Computed values

| compound | symmetry | case | method | remark | isotropic component of the boron-11 hyperfine interaction [MHz] | ¹¹B anisotropic hyperfine constant b (A∥ = a + 2b) [MHz] |
|---|---|---|---|---|---|---|
| boron nitride (BN) | F4̄3m, No. 216 | antisite N on the B sublattice, charge +1, spin 1/2, about C3v symmetry, nucleus: B with 4 N at 1.54 to 1.63 Å, 3.12 Å from the atom with the most spin, mean of 6 alike | r2SCAN on HSE06 geometries | in a test radical the isotropic part was over 25% off the all-electron value | 1.01 | 0.85 |